Computed values

HfVCo2Si2 [Pmn21] | TPSS (remark: doubtful: it includes the strain energy of another functional's geometry) | formation energy: -0.73 eV per atom
Sc5AsSe4 [Immm] | HSE (remark: doubtful: it includes the strain energy of another functional's geometry) | formation energy: -1.74 eV per atom
La3Pt2NiSn3 [P-62m] | BEEF-vdW (remark: doubtful: it includes the strain energy of another functional's geometry) | formation energy: -0.95 eV per atom
MgCd3PdPtCu6 [R3m] | BEEF-vdW (remark: doubtful: it includes the strain energy of another functional's geometry) | formation energy: -0.16 eV per atom
Au2CuSn4 [C2/m] | HSE (remark: doubtful: it includes the strain energy of another functional's geometry) | formation energy: -0.07 eV per atom
Cu7Al [R-3m] | HSE (remark: doubtful: it includes the strain energy of another functional's geometry) | formation energy: -0.01 eV per atom
Pt2Cu [Pnma] | N12 (remark: doubtful: it includes the strain energy of another functional's geometry) | formation energy: -0.12 eV per atom
TiNbMo4 [Cmmm] | HSE (remark: doubtful: it includes the strain energy of another functional's geometry) | formation energy: -0.14 eV per atom
ordered Ba0.5Ca0.5O10 [I4/mmm] | SevenNet-l3i5 (machine-learned potential) (remark: doubtful: it includes the strain energy of another functional's geometry) | formation energy: -0.34 eV per atom
LuSc5Ru4Al2 [I4/mmm] | OFR2 (remark: doubtful: it includes the strain energy of another functional's geometry) | formation energy: -0.56 eV per atom
Sr4Ni4Sn2Si5Ge [Cm] | LDA (remark: doubtful: it includes the strain energy of another functional's geometry) | formation energy: -0.56 eV per atom
CaPd2Au4 [I4/mmm] | HSE (remark: doubtful: it includes the strain energy of another functional's geometry) | formation energy: -0.45 eV per atom